Computed values

Compound  Space group  Method  Remark  ω_max(Γ) [cm^-1]
YAgS2  I41md  DFT-r2SCAN  without LO-TO splitting  297